PBE+D3(BJ) predicts that HfZr3Se8 (P-3m1) (+0.5% biaxial strain in the (0001) plane) (remark: doubtful: the gap is so narrow that the bands may be crossed or inverted) has a computed band-gap energy of 0.07 eV. PBE predicts that Mn6SnBi (P-6m2) (-2% biaxial strain in the (11-20) plane) has a computed band-gap energy of 0.00 eV. PBEsol predicts that TaSiC2 (P3m1) (+2.4% biaxial strain in the (0001) plane) has a computed band-gap energy of 0.00 eV. PBE predicts that PtRh (R-3m) (-3% biaxial strain in the (10-10) plane) has a computed band-gap energy of 0.00 eV.